First-principles data

## InAl3Sb4 (Cm), (010) surface, 11.1 Å film
LDA results
ionization energy: 4.86 eV

## VNICl3, sheet
LDA results
ionization energy: 6.53 eV

## Pb4SSe2Te (C2/m), (001) surface, slab thickness = 14.2 Å
HSE06@PBE results
ionization energy: 5.63 eV

## SrAgBi (P6_3mc), (11-20) surface, slab thickness = 9.8 Å
PBEsol results
ionization energy: 3.58 eV